Calculated properties

Al7P5As2 (R3m), neutral Al vacancy (site 5 of 7), 56-atom cell, from the pure elements; HSE06 hybrid DFT (remark: doubtful: it includes the strain energy of another functional's geometry); formation energy 5.70 eV
Ta2W9Mo (I4/mmm), neutral W vacancy (site 1 of 4), 24-atom cell, from the pure elements; DFT-LDA (remark: doubtful: it includes the strain energy of another functional's geometry); formation energy 4.21 eV
Ca4Mg3 (R-3), neutral antisite Ca on the Mg sublattice, Ca-rich limit, 28-atom supercell; PET-MAD-S 1.6 (machine-learned potential); formation energy 0.26 eV
La3Ir3Ga2 (P21/m), neutral La vacancy (8-fold site), 32-atom cell, from the pure elements; PET-OMat-S (machine-learned potential); formation energy 3.08 eV